Within LAK, V4Mo3Fe in P4/mmm (remark: doubtful) is found to have a density of states N(E) averaged over approximately E<sub>F</sub> ± 0.2 eV of 0.535 states/eV per atom, a spin polarisation near the Fermi level of 14.16 % and a largest local magnetic moment (spin contribution) of 2.708 μ_B. AuCu3-type PuAl<sub>3</sub> (+3% (001) biaxial strain) was studied in r2SCAN+SOC, where its magnetic moment per atom equals 0.00 μB/atom. BaBi<sub>2</sub>O<sub>4</sub> in Fd-3m, no. 227 was studied in MACE-MPA-0 (machine-learned potential), where its min. optical phonon freq. at Γ (imag. as negative) equals -184.5 1/cm. Within HISS, TaMo<sub>2</sub>B<sub>2</sub> in P4/mbm, no. 127 (+2.4% (001) biaxial strain) is found to have a density of states N(E) averaged over approximately E<sub>F</sub> ± 0.2 eV of 0.401 states/eV per atom, an E<sub>strained</sub> − E<sub>unstrained</sub> of 28.36 meV atom⁻¹ and an average in-plane normal stress (+ tensile, − compressive) of 15.69 GPa. ZrTaTi<sub>6</sub> in Amm2, no. 38 was studied in DFT-HSE06, where its computed band-gap energy equals 0.00 eV. B2 magnesium oxide (at p = 4 GPa) was studied in WC, where its electron effective mass equals 0.28 m_0. Within rev-vdW-DF2, WF5 in C2/m is found to have a density of states N(E) averaged over approximately E<sub>F</sub> ± 0.4 eV of 0.870 states/eV per atom. Within TASK, Al<sub>2</sub>LaSi<sub>2</sub> in P4/mmm, no. 123 (remark: doubtful) is found to have a density of states N(E) averaged over approximately E<sub>F</sub> ± 0.2 eV of 0.411 states/eV per atom. Within SevenNet-0+D3(BJ) (machine-learned potential), Ca2ZnO3 in P-3m1 is found to have a bulk modulus of 126 GPa. VSnS2Se2 in P-3m1 was studied in DFT-HSE06, where its magnetic moment per atom equals 0.17 μB/atom. ZnS (zinc sulfide) in P6<sub>3</sub>mc, no. 186 (under uniaxial strain of -1.2% in the [11-20] direction) was studied in DFT-r2SCAN, where its electron effective mass equals 0.20 m_0. When unstrained ZnS (hexagonal (C6v)) is measured, the electron mass is 0.28 m_e (single crystal). Sn<sub>3</sub>VSe<sub>3</sub>Te<sub>5</sub> in P3m1, no. 156 (cell parameters taken from Mo<sub>3</sub>VSe<sub>3</sub>Te<sub>5</sub>) was studied in PBEsol+DMFT, where its maximum long-time d-shell magnetic moment in the paramagnetic phase equals 0.592 μ_B, its largest instantaneous d-shell magnetic moment equals 1.939 μ_B and its quasi-particle mass in units of the bare band mass equals 1.202. Within DFT-r2SCAN, Sc<sub>2</sub>ZrTaN<sub>4</sub> in P2/m, no. 10 is found to have a lattice parameter a of 5.484 Å, a unit cell dimension b of 3.163 Å, a lattice constant c of 5.523 Å, a density of 7.678 g/cm^3, a mean nearest-neighbour (NN) spacing of 2.227 Å and a conventional-cell β of 109.3 deg. LiNbSe3 in R-3 was studied in MACE-MPA-0 (machine-learned potential), where its formation energy equals -0.80 eV/atom. Cu2ZnTiS2Se2 in Fmm2, no. 42 was studied in DFT (LDA), where its average volume per atom equals 19.6 Å^3/atom. Sn<sub>3</sub>Cd<sub>3</sub>Se<sub>5</sub>Te in P3m1, no. 156 was studied in DFT (LDA), where its computed band-gap energy equals 0.00 eV.